Calculated properties

We ran DFT (r2SCAN) on Co$_{2}$La$_{4}$Sn$_{5}$ (20-1) (C2/m) (top layer Sn, then La and, on the other side, top layer La, then CoSn) and found that its average surface energy is 0.85 J/m² and its mean surface stress (f$_{xx}$ + f$_{yy}$)/2 (tension positive) is 0.6 N/m.